* Be contact to Si (111): r²SCAN with HSE06 band edges Schottky barrier Φn 0.761 eV, Schottky barrier Φp 0.358 eV [expt.: Be on Si: Schottky barrier for electrons = 0.75 eV (lightly doped n-type, diode saturation current), Schottky barrier for holes = 0.56 eV (p-type)]